DFT results

Calculations on a niobium substitutional on hafnium (Nb_Hf) (next to 12 Al, 1 Hf and 3 Ti) in rhombohedral Hf3TiAl8 intermetallic (R3m) (1 in 12) with PBEsol+DMFT yield a long-time d-shell moment in the paramagnet (maximum over sites) of 0.187 Bohr magnetons and a maximum equal-time d-shell moment of 1.754 Bohr magnetons.
With hybrid DFT (HSE06), we obtain for a lithium substitutional on nickel (Li_Ni) in trigonal Ni2In3 intermetallic (P-3m1) (1 in 12) a substitutional energy of 0.1 eV.